DFT results

r²SCAN+rVV10 predicts that monoclinic MnPtSe₄ (No. 10) has a slope of ln(magnetic moment) vs. ln(volume) of 0.05 and a modulus of hydrostatic compression of 15.8 GPa.